- Y3IrPt2Sn3 (#189): r²SCAN reflectance at 450 nm 44 %, reflectance at 550 nm 47 %, reflectance at 633 nm 48 %, reflectance at 650 nm 48 %